| compound | space group | system | method | remark | enthalpy of formation [eV atom⁻¹] |
|---|---|---|---|---|---|
| hexagonal Fe3 Ga1 Ta2 | P6₃/mmc | - | HSE06 | doubtful: it includes the strain energy of another functional's geometry | -0.05 |
| trigonal Cd6 Se5 Te1 | P31m | - | r2SCAN | - | -0.72 |
| triclinic Ag6 Al2 Ga4 S7 Se5 | P1 | - | PBEsol | - | -0.54 |
| monoclinic Hf2 S4 Se2 Ti1 | Cm | - | PET-MAD-S 1.6 (machine-learned potential) | doubtful: it includes the strain energy of another functional's geometry | -1.63 |
| monoclinic Al2 Co2 Ni3 | C2/m | - | AM05 | doubtful: it includes the strain energy of another functional's geometry | -0.33 |
| Zr3NiIrPdAl3 | P-6 | - | LDA | - | -0.82 |
| orthorhombic Bi4 Cs3 Pt2 Rb1 | Amm2 | - | PET-OMat-S (machine-learned potential) | - | -0.34 |
| tetragonal Al3 Co4 Fe1 | P4/mmm | - | PET-OMat-S (machine-learned potential) | - | -0.46 |
| Mn2Rh3Ge | Cmmm | - | PBEsol | - | -0.30 |
| monoclinic Bi2 S1 Sb2 Te5 | P2/m | two-dimensional crystal, 1 layer | rVV10 | - | -0.12 |
| tetragonal Al2 Pb1 S4 | P4/nbm | - | AM05 | - | -0.92 |
| monoclinic Au2 Cu5 Pd4 | C2/m | - | HSE06 | doubtful: it includes the strain energy of another functional's geometry | -0.17 |